Computed values

| compound | space group | system | theory | remark | result |
|---|---|---|---|---|---|
| ScNbC<sub>2</sub> (11-20) surface | No. 166 | 8.0 Å film | PBE | doubtful | N(E<sub>F</sub>) 0.388 states/eV per atom |
| Cs2TeBr5Cl | I4mm | - | PBEsol | - | average high-frequency dielectric constant 4.070; static refractive index n(0) averaged over directions 2.017 |
| CdI<sub>2</sub> | No. 160 | atomically thin sheet, 2 layers | HSE06+D3(BJ) | - | CBM depth below vacuum 3.64 eV |
| α-PtO<sub>2</sub> | No. 164 | atomically thin sheet, 2 layers | LDA | - | E<sub>vac</sub> − E<sub>VBM</sub> 7.21 eV |